DFT results

Crystal  System  Theory  Remark  Result
amorphous SiO2 surface with an OH density of 4.1 nm⁻²  reaction [C4H7O2]* + MoO2Cl2 → Cl* + [C4H7O2]MoO2Cl at a full inhibitor layer of butanoic acid (bound by nPrCOOH + OH* → C4H7O2* + H2O; 3.4 per nm²), less one molecule per cell,, 1.45 nm² cell, gas at 10 Pa  transition-state theory on rev-vdW-DF2//r²SCAN+rVV10  not checked against measurements; from a constrained structure, not a true saddle; one patch of a glass that a learned potential made; the slab has a lower form; with estimated vibrations  common logarithm of the forward reaction rate coefficient (per second, from the adsorbed state) at 400 °C 1.9
bare Ir(111)  reaction Ru(tmm)(CO)3 → Ru(tmm)(CO)2* + CO* (Ru(tmm)(CO)3 = tricarbonyl(trimethylenemethane)ruthenium), 1.02 nm² cell, gas at 10 Pa  transition-state theory on optB88-vdW//r²SCAN+rVV10  r2SCAN+rVV10 missed its lab check on sticking probabilities; the adsorbed molecule has a nearly broken bond  common logarithm of the forward reaction rate coefficient (per second, from the adsorbed state) at 250 °C 6.5
bare W(110) surface  reaction [C5H14NSi]* + Hf(MeCp)2Me(OMe) → Me* + [C5H14NSi]Hf(MeCp)2(OMe)* (Hf(MeCp)2Me(OMe) = methoxo(methyl)bis(methylcyclopentadienyl)hafnium) at a full inhibitor layer of (dimethylamino)trimethylsilane (bound by SiMe3(NMe2) → SiC5H14N* + ½ H2; 2.0 per nm²), 1.48 nm² cell, gas at 10 Pa  transition-state theory on optB88-vdW//r²SCAN+rVV10  not checked against measurements; from a constrained structure, not a true saddle; with estimated vibrations  common logarithm of the forward reaction rate coefficient (per second, from the adsorbed state) at 250 °C -10.4
bare Ru(0001) surface  reaction [C4H7O]* + HfCp(NMe2)3 → NMe2* + [C4H7O]Hf(C5H5)(NMe2)2* (HfCp(NMe2)3 = (cyclopentadienyl)tris(dimethylamido)hafnium) at a full inhibitor layer of butanal (bound by butanal → C4H7O* + ½ H2; 3.8 per nm²), 1.57 nm² cell, gas at 10 Pa  transition-state theory on optB88-vdW//r²SCAN+rVV10  not checked against measurements; an unconfirmed saddle; with estimated vibrations  common logarithm of the forward reaction rate coefficient (per second, from the adsorbed state) at 250 °C -17.1
amorphous WO3 with 4.1 OH per nm² (a model of tungsten's native oxide)  reaction Ru(acac)2(CO)2 → Ru(acac)(CO)2* + acac* (Ru(acac)2(CO)2 = bis(acetylacetonato)dicarbonylruthenium), 1.46 nm² cell, gas at 10 Pa  transition-state theory on optB88-vdW//r²SCAN+rVV10  r2SCAN+rVV10 missed its lab check on sticking probabilities; one patch of a glass that a learned potential made; with estimated vibrations  common logarithm of the forward reaction rate coefficient (per second, from the adsorbed state) at 250 °C -9.1
amorphous Si3N4 with 4.3 NH2 and 4.3 NH per nm²  reaction [C5HF6O2]* + MoCl5 → Cl* + [C5HF6O2]MoCl4 at a full inhibitor layer of hexafluoroacetylacetone (enol) (bound by Hhfac + NH2* → C5HO2F6* + NH3; 1.7 per nm²), 1.16 nm² cell, gas at 10 Pa  transition-state theory on HSE06-D3(BJ)//r²SCAN+rVV10  not checked against measurements; a higher saddle may lie on the way; its edge-sharing tetrahedra may be unusually reactive; its electronic state is in doubt; one patch of a glass that a learned potential made; the slab has a lower form; with estimated vibrations  common logarithm of the forward reaction rate coefficient (per second, from the adsorbed state) at 400 °C -6.1
amorphous Al2O3 surface with an OH density of 7.2 nm⁻²  reaction O-H* + MoO2Cl2 → O-MoO2Cl* + HCl at a full inhibitor layer of 1-octanethiol (bound by OctSH + OH* → C8H17S* + H2O; 4.5 per nm²), 1.11 nm² cell, gas at 10 Pa  transition-state theory on optB88-vdW//r²SCAN+rVV10  not checked against measurements; an unconfirmed saddle; one patch of a glass that a learned potential made; the slab has a lower form; with estimated vibrations  common logarithm of the forward reaction rate coefficient (per second, from the adsorbed state) at 400 °C -1.6
bare Mo(110) surface  reaction MoO2Cl2 → MoOCl2* + O* at a full inhibitor layer of butylphosphonic acid (bound by BuPO3H2 → PC4H10O3* + ½ H2; 5.9 per nm²), 1.54 nm² cell, gas at 10 Pa  transition-state theory on rev-vdW-DF2//r²SCAN+rVV10  not checked against measurements; a structure isn't fully relaxed; from a constrained structure, not a true saddle; its electronic state is in doubt; the adsorbed precursor is ionized, so this holds only at about one per cell; the inhibitors move aside, over an unknown barrier; with estimated vibrations  common logarithm of the forward reaction rate coefficient (per second, from the adsorbed state) at 400 °C -29.6
Si0.5Ge0.5(100)-p(2×2) (bare surface, buckled dimers)  reaction PH2(tBu) → PH2* + tBu* (PH2(tBu) = (tert-butyl)phosphine), 1.22 nm² cell, gas at 10 Pa  transition-state theory on rev-vdW-DF2//r²SCAN+rVV10  this method missed its lab check on sticking probabilities; a lower path may exist; one random arrangement of the alloy; with estimated vibrations  common logarithm of the forward reaction rate coefficient (per second, from the adsorbed state) at 250 °C -10.6
amorphous HfO2 with 6.7 OH per nm²  reaction GeH4 → GeH3* + H*, 1.19 nm² cell, gas at 10 Pa  transition-state theory on ωB97M-V//r²SCAN+rVV10  r2SCAN+rVV10 missed its lab check on sticking probabilities; one patch of a glass that a learned potential made; with estimated vibrations  common logarithm of the forward reaction rate coefficient (per second, from the adsorbed state) at 250 °C -3.1
bare TiN(100) surface  reaction [C5H4N]* + Hf(NMe2)4 → NMe2* + [C5H4N]Hf(NMe2)3* (Hf(NMe2)4 = tetrakis(dimethylamido)hafnium) at a full inhibitor layer of pyridine (bound by pyridine → C5H4N* + ½ H2; 4.5 per nm²), less one molecule per cell,, 1.78 nm² cell, gas at 10 Pa  transition-state theory on rev-vdW-DF2//r²SCAN+rVV10  not checked against measurements; from a constrained structure, not a true saddle; its electronic state is in doubt; with estimated vibrations  common logarithm of the forward reaction rate coefficient (per second, from the adsorbed state) at 250 °C -25.0
amorphous Ta2O5 with 4.7 OH per nm²  reaction MoCl5 → MoCl4* + Cl* at a full inhibitor layer of ethanol (bound by EtOH + OH* → C2H5O* + H2O; 4.7 per nm²), 1.27 nm² cell, gas at 10 Pa  transition-state theory on optB88-vdW//r²SCAN+rVV10  not checked against measurements; an unconfirmed saddle; one patch of a glass that a learned potential made; the slab has a lower form; with estimated vibrations  common logarithm of the forward reaction rate coefficient (per second, from the adsorbed state) at 400 °C 9.4
Si(100)-(2×1) with two Cl per dimer, one on each dimer atom  reaction PH2(tBu) → PH(tBu)* + H* (opening one of the surface's Si-Si bonds; PH2(tBu) = (tert-butyl)phosphine), 1.18 nm² cell, gas at 10 Pa  transition-state theory on HSE06-D3(BJ)//r²SCAN+rVV10  r2SCAN+rVV10 missed its lab check on sticking probabilities; with estimated vibrations  common logarithm of the forward reaction rate coefficient (per second, from the adsorbed state) at 250 °C -2.2
a-MoO3 with 4.1 OH/nm² (Mo native oxide model)  reaction Hf(OtBu)4 → Hf(OtBu)3* + OtBu* (Hf(OtBu)4 = tetrakis(tert-butoxo)hafnium), 1.46 nm² cell, gas at 10 Pa  transition-state theory on rev-vdW-DF2//r²SCAN+rVV10  this method missed its lab check on sticking probabilities; from a constrained structure, not a true saddle; one patch of a glass that a learned potential made; with estimated vibrations  common logarithm of the forward reaction rate coefficient (per second, from the adsorbed state) at 250 °C 12.8
hydroxylated m-ZrO2(-111) with 4.5 × 10¹⁴ bridging OH/cm²  reaction [C5H13O2Si]* + Hf(NMe2)4 → NMe2* + [C5H13O2Si]Hf(NMe2)3* (Hf(NMe2)4 = tetrakis(dimethylamido)hafnium) at a full inhibitor layer of trimethoxy(propyl)silane (bound by Si(nPr)(OMe)3 + H* → SiC5H13O2* + CH4O; 2.3 per nm²), 1.33 nm² cell, gas at 10 Pa  transition-state theory on optB88-vdW//r²SCAN+rVV10  not checked against measurements; from a constrained structure, not a true saddle; with estimated vibrations  common logarithm of the forward reaction rate coefficient (per second, from the adsorbed state) at 250 °C -31.4
a-Si2N2O with mixed termination (1.7 NH2 + 3.4 OH + 3.4 NH per nm²)  reaction N-H* + Hf(NEtMe)4 → N-Hf(NEtMe)3* + HNEtMe (Hf(NEtMe)4 = tetrakis(ethylmethylamido)hafnium), 1.18 nm² cell, gas at 10 Pa  transition-state theory on optB88-vdW//r²SCAN+rVV10  r2SCAN+rVV10 missed its lab check on sticking probabilities; crowded by its periodic images; its edge-sharing tetrahedra may be unusually reactive; one patch of a glass that a learned potential made; the slab has a lower form; with estimated vibrations  common logarithm of the forward reaction rate coefficient (per second, from the adsorbed state) at 250 °C 5.0
bare Cu(111) surface  reaction HfCl4 → HfCl3* + Cl* at a full inhibitor layer of butylphosphonic acid (bound by BuPO3H2 → PC4H10O3* + ½ H2; 5.4 per nm²), 1.48 nm² cell, gas at 10 Pa  transition-state theory on optB88-vdW//r²SCAN+rVV10  not checked against measurements; from a constrained structure, not a true saddle; the inhibitors move aside, over an unknown barrier; the top may be a constrained point on the way into the layer; with estimated vibrations  common logarithm of the forward reaction rate coefficient (per second, from the adsorbed state) at 250 °C -19.7
amorphous TiO2 surface with an OH density of 4.1 nm⁻²  reaction SiMe3(NMe2) → SiMe3* + NMe2* (SiMe3(NMe2) = (dimethylamino)trimethylsilane), 1.46 nm² cell, gas at 10 Pa  transition-state theory on HSE06-D3(BJ)//r²SCAN+rVV10  r2SCAN+rVV10 missed its lab check on sticking probabilities; one patch of a glass that a learned potential made; with estimated vibrations  common logarithm of the forward reaction rate coefficient (per second, from the adsorbed state) at 250 °C 3.3